one-shot HSE06 on r2SCAN+rVV10 orbitals and geometries run on a free-standing (010) film of 6 cation layers cut from polar orthorhombic (Pca21) Hf0.5Zr0.5O2, polar axis c, Hf and Zr in alternate planes, with 1 × (O replaced by 2 Cl) on each face per 27 Å² cell (remark: not checked against measurements; the k-mesh can miss a band edge) finished: electron affinity from the bulk CBM, averaged over both surfaces = 3.84 eV
r2SCAN on HSE06 geometries run on α-gallium nitride, Ga vacancy, charge -2, spin 1/2, about Cs symmetry, nucleus: N with 4 Ga at 1.94 to 1.96 Å, 2.97 Å from the atom with the most spin, mean of 2 alike (remark: in a test radical the isotropic part was over 25% off the all-electron value) finished: ¹⁴N Fermi contact hyperfine constant = 5.30 MHz, ¹⁴N dipolar HFCC A_dip (A∥ = A_iso + 2A_dip) = 2.15 MHz
PBEsol + Boltzmann transport with a constant relaxation time run on Rh₂Sb [No. 62], r2SCAN-relaxed structure, b < a < c (remark: the same calculation in r2SCAN missed its lab check on Hall coefficients for a constant mean free path) finished: 295 K ordinary Hall coeff. (low field, B along a, − for electrons, + for holes) = -0.396 ×10⁻¹⁰ m³/C, ordinary Hall effect (OHE) coefficient in a weak b-axis magnetic field at 295 K (negative for electrons) = 7.91 ×10⁻¹⁰ m³/C, weak-field ordinary Hall constant at 295 K for a c-axis field (positive if hole-like) = 4.42 ×10⁻¹⁰ m³/C, ordinary Hall effect (OHE) coefficient averaged over orientations at 295 K (weak field, negative for electrons) = 3.98 ×10⁻¹⁰ m³/C
r2SCAN+rVV10//rev-vdW-DF2 run on reaction Mo(CH2CHCH2)Cp(CO)2* → Mo(CH2CHCH2)Cp(CO)* + CO* on Mo(110) precovered with 2.9 CH2CHCH2 per nm², simulation cell of 1.75 nm² in the surface plane (remark: the same calculation in rev-vdW-DF2 missed its lab check on clean surfaces' barriers; the layer rearranges into a higher form than its reference, and a lower one may exist; the search may have missed a lower arrangement of the layer; only an estimate, as no saddle converged) finished: transition-state energy referenced to the vapor-phase reactant = -2.39 eV, TS energy shift, covered minus clean surface, gas-referenced = 2.93 eV
ωB97M-V//ωB97X-D3(BJ) run on gas-phase dissociative ionization e⁻ + Ta(allyl)Cl4 → TaCl4⁺ + allyl + 2 e⁻ (remark: not checked against measurements) finished: thermodynamic energy threshold E_thr at 0 K = 9.10 eV
rev-vdW-DF2 run on Ta(HF)NF4 adsorbed on N-terminated ε-TaN(10-11) (remark: some starts fell apart, so it may be short-lived) finished: minimum Ta(ads)-Ta(surf) bond distance = 3.44 Å, closest F(ads)–Ta(surf) contact = 2.09 Å, closest N(ads)–Ta(surf) contact = 2.10 Å, longest Ta-F bond length in the adsorbate = 2.54 Å, d(F–H) in the adsorbate = 0.94 Å, d(Ta–N) in the adsorbate = 1.87 Å
rev-vdW-DF2 run on CH3NCH adsorbed on N/Ti-terminated TiN(100) (remark: this method missed its lab check) finished: reaction energy to form it from the gases CH₄, NH₃ and H₂ = 2.51 eV
RPBE//r2SCAN+rVV10 run on amorphous Si₃N₄ surface with 4.3 F/nm² and 4.3 NH/nm², etch step (*N)SiF3 + HF(g) + HF(g) → *NH + HF(g) + SiF4(g) (HF breaking the last Si-N back bond, with a second HF as the proton's relay; once the site has reacted with 2 HF), four-coordinate Si site, Si-F = 1.57/1.57/1.58 Å and Si-N = 1.68 Å in the initial state, 1.68 Å bond dissociates, 1.16 nm² periodic cell (remark: not checked against measurements; a lower adsorbed state, with the proton already passed, may exist; one patch of a glass that a learned potential made; one site of one small amorphous model; the reference surface relaxed to a lower form; the surface is metastable, as it has a lower form) finished: pre-reaction coadsorption energy of the two molecules (negative values indicate binding) = -0.35 eV
ωB97X-D3(BJ) run on reactant complex of the gas-phase oxidative addition Rh(C2H4)Cp + CH4 → RhH(C2H4)(CH3)Cp, singlet state finished: r(C–H) of the scissile bond = 1.13 Å, C–H Mayer BO (bond cleaved in the reaction) = 0.85, Rh-C bond distance (bond that forms during the reaction) = 2.53 Å, Rh-C MBO (bond formed on reaction) = 0.21, Rh-H bond distance (bond that forms during the reaction) = 1.90 Å, Rh-H MBO (bond formed on reaction) = 0.16
PBEsol + Boltzmann transport run on MgAg₂In [No. 225] (remark: the same calculation in r2SCAN missed its lab check; the lattice has imaginary phonons at 295 K in one or more functionals) finished: intrinsic (phonon-limited) resistivity ρ at 295 K = 6.33 μΩ-cm, intrinsic (phonon-limited) resistivity ρ at 373 K = 8.06 μΩ-cm, intrinsic (phonon-limited) resistivity ρ at 673 K = 14.7 μΩ-cm
PBEsol ΔSCF on r2SCAN+rVV10 geometries run on α-cristobalite SiO2(101) with 4.9 single silanols per nm², C atom (in C12H31MoN4; bonded to N and 3 C; C-N 1.44 Å, C-C 1.54 Å) of the adsorbed product of the step O-H* + Mo(NtBu)2(NMe2)2 → O-Mo(NtBu)(NHtBu)(NMe2)2*, coverage 0.61 per nm² (remark: its lab check passed, but had no case like this; the product may have lower forms) finished: binding energy E_b of the carbon 1s level with respect to the vacuum level of the surface without adsorbates (calibrated to one measured line) = 292.06 eV
r2SCAN+rVV10 run on isolated slab with 6 metal-atom layers built from bulk P42/nmc HfO₂ in the (101) orientation, indexed using lattice constants 3.6 × 3.6 × 5.2 Å, uncoated, 1 V_O and 2 Hf-site In per lateral cell of 45 Å², dopants confined to the outermost cation plane (remark: not checked against measurements; includes the doped film's leaving its phase) finished: site-averaged indium effective coordination number = 5.6, mean distance from In to its bonded neighbours = 2.237 Å, average Bader charge of In = 1.94 e, In–In nearest-neighbour separation = 3.62 Å, shortest In–vacancy distance d(In–V_O) = 2.40 Å, bond-vector change averaged over bonds far from the dopants = 0.49 Å
HSE06 on r2SCAN geometries run on a-InGaZnO₄ at a low density of 5.53 g/cm³, O atom (bonded to 1 In, 1 Ga and 2 Zn; 2.96 Å from the defect) at an O vacancy holding one H (charge -1; as H on metal; the missing O was bonded to 1 Ga and 3 Zn; nearest metals Zn at 2.0 Å, Ga at 2.2 Å, Zn at 2.5 Å, Zn at 2.5 Å and Zn at 2.7 Å) (remark: such values missed their lab check; a learned potential made the glass; it may ionize in a larger cell; metals trap two of the electrons, and in HSE06 such forms are almost never as stable as charge +1) finished: ¹⁷O QCC (C_Q) = 2.57 MHz
ωB97X-D3(BJ) run on gaseous MgClBr⁺, doublet, cation of: bromochloromagnesium finished: vibrational wavenumber in the harmonic approximation (mode 1 out of 3, lowest first) = 148 cm-1, vibrational wavenumber in the harmonic approximation (mode 2 out of 3, lowest first) = 326 cm-1, vibrational wavenumber in the harmonic approximation (mode 3 out of 3, lowest first) = 477 cm-1
DFT (r2SCAN) run on amorphous In-Ga-Zn oxide (In:Ga:Zn = 2:3:1), In atom (neighbours O at 2.08, 2.20, 2.25, 2.32, 2.33 and 2.34 Å; nearest metal Ga at 3.04 Å; 4.57 Å from the defect) at an O vacancy (charge +1; the missing O was bonded to 2 In and 2 Ga; nearest metals Ga at 1.9 Å, In at 2.3 Å, Ga at 2.5 Å, In at 2.8 Å and In at 3.6 Å) (remark: a learned potential made the glass; it may ionize in a larger cell; this form is never the stable one in HSE06) finished: site-projected s spin magnetisation (PAW sphere) = 0.002 electrons, on-site p spin magnetisation within the PAW radius = 0.001 electrons, atomic d spin population ρ_d within the PAW radius = 0.000 electrons
PBEsol ΔSCF on r2SCAN+rVV10 geometries run on clean Si(100)-p(2×2) surface with asymmetric dimers, C atom (bonded to 3 H and Si; one of 3 alike) of intact adsorbed SiMe3(NMe2), surface coverage 0.85 nm⁻² (remark: its lab check passed, but had no case like this) finished: binding energy E_b of the carbon 1s level with respect to the vacuum level of the surface without adsorbates (calibrated to one measured line) = 289.65 eV